transition-state theory with Eckart tunneling on PW6B95-D3(BJ)//ωB97X-D3(BJ) predicts that the gas-phase addition WOF4 + SiH3N(CH3)2 → W(N(CH3)2)(SiH3O)F4 (remark: not checked against measurements; may be far slower at low pressure) has a log10 of the high-pressure-limit rate constant (cm³ molecule⁻¹ s⁻¹) at 100 °C of -18.9, a log10 of the high-pressure-limit rate constant (cm³ molecule⁻¹ s⁻¹) at 200 °C of -18.3, a log10 of the high-pressure-limit rate constant (cm³ molecule⁻¹ s⁻¹) at 300 °C of -17.9 and a log10 of the high-pressure-limit rate constant (cm³ molecule⁻¹ s⁻¹) at 400 °C of -17.6.
HSE06 predicts that N on C's site next to Sn on C's site in C (Fd-3m) (charge 0, spin 1/2, about Cs symmetry, nucleus: C with 4 C at 1.54 to 1.55 Å, 2.52 Å from the atom with the most spin, mean of 2 alike) has a carbon-13 contact hyperfine coupling of 12.5 MHz, an axial component b of the carbon-13 hyperfine tensor (A∥ = a + 2b) of 1.24 MHz, a spin density integrated over the atom's Voronoi cell of 0.009 electrons, a site-projected net spin of s character (PAW sphere) of 0.002 electrons and a p-orbital spin population in the atom's PAW sphere of 0.005 electrons.
optB88-vdW//rev-vdW-DF2 predicts that SiHCl3/NbSi2(10-12) (Si termination, N(CH3)2 precoverage 3.9 nm⁻²) (lateral cell area: 1.53 nm²) (remark: the same calculation in rev-vdW-DF2 missed its lab check on clean surfaces) has an adsorption energy E_ads (negative = bound) of -0.55 eV.
HSE06 predicts that silicon at the hafnium position paired with nitrogen at the oxygen position in HfZrO4 (HZO) (Pc) (polar orthorhombic phase, Hf and Zr in alternate (001) planes, charge +2, spin 1/2, on the O site with 2 Hf and 2 Zr at a mean 2.19 Å, about C1 symmetry, nucleus: Si with 3 O at 1.64 to 1.66 Å and 1 N at 1.81 Å, part of the defect, 1.81 Å from the atom with the most spin) (remark: the isotropic part lacks core polarization) has a ²⁹Si HFC Axx (principal value of smallest magnitude) of 25.7 MHz, a median-magnitude eigenvalue of A(²⁹Si) of 26.9 MHz and a largest-magnitude principal component of A(²⁹Si) of 28.4 MHz.
rev-vdW-DF2 gives CH3CH2OH* → CH3CHOH* + H* on Ru(0001) precovered with 11.8 F/nm² (lateral cell area: 1.02 nm²) a C–H distance in the transition state, breaking bond of 1.86 Å, a TS imaginary mode frequency with a frozen slab (absolute value) of 604 cm-1, a q_Bader(ads) at the TS of 0.35 e and a zero-point energy contribution to the forward activation barrier of -0.15 eV.
ωB97M-V//r²SCAN+rVV10 predicts that the HCOOH + bare wurtzite ZnO(10-10) system (not dissociated, surface concentration 0.75E14 cm-2) (remark: at best metastable, as a reacted form is lower in r2SCAN+rVV10) has an adsorption energy (negative if bound) of -1.14 eV.
rev-vdW-DF2 with HSE06 band edges predicts that palladium at an interstitial site in BiSbTe3 (P2/m) (atomically ordered alloy, each species in equilibrium with its pure elemental phase) (remark: an unsure finite-size correction; a lower state may be missing; not checked against measurements) has a formation energy with the Fermi level at midgap of 0.17 eV and a lowest-formation-energy charge state at midgap of 0.00 e.
r²SCAN on HSE06 geometries gives Li on Al's site next to Mg on Al's site in wurtzite AlN (P63mc) (charge 0, spin 3/2, about Cs symmetry, nucleus: N with 3 Al at 1.89 to 1.92 Å and 1 Li at 2.12 Å, 3.46 Å from the atom with the most spin, mean of 2 alike) (remark: in a test radical the isotropic part was over 25% off the all-electron value) a ¹⁴N isotropic hyperfine coupling constant of 13.0 MHz and a nitrogen-14 anisotropic hyperfine parameter (A∥ − a)/2 of 10.9 MHz.
r2SCAN predicts that Nb_i migration in V2AlC (vanadium aluminum carbide) (P6_3/mmc) (remark: not checked against measurements) has a barrier to migration parallel to the (001) plane of 1.54 eV, an upper-bound activation energy for migration in three dimensions of 4.96 eV and a solution energy at the highest saddle point, relative to bulk Nb of 5.75 eV.
PBEsol on r²SCAN+rVV10 geometries gives a short-circuited Ru(0001)/ZrO2(111)/Ru(0001) capacitor with a polar Pca2_1 film (6 cation planes thick, hcp Ru strained to fit the film, abrupt single-domain model, polarization counted from cubic fluorite, with 1/2 H added for each outermost cation at its top interface, polarized away from the top interface) (remark: the same calculation in HSE06 missed its lab check) an EC − EF at the interface that the polarisation points away from of 1.44 eV, an electron Schottky barrier height with polarization pointing toward the interface of 1.58 eV, an EF − EV at the interface that the polarisation points away from of 2.36 eV and a φBp at the interface where P points from the film into the electrode of 2.22 eV.
HSE06-D3(BJ)//r²SCAN+rVV10 gives the etch reaction InF3(s) + CF3COOH(g) → InF2(CF3COO)(g) + HF(g) of bulk crystalline InF3 (R-3c) (remark: only r2SCAN+rVV10 has a lab check's verdict) an overall reaction energy, normalised to the number of atoms removed of 2.81 eV.
PBEsol (partly with r²SCAN force constants) + T-matrix predicts that zinc at an interstitial site in diamond cubic silicon (Fd-3m) (charge state q = 0) (remark: not checked against measurements; from a small supercell, whose images affect the defect strongly) has a lowest resonance frequency in phonon scattering from the phase shifts, including broad resonances of 2.6 THz.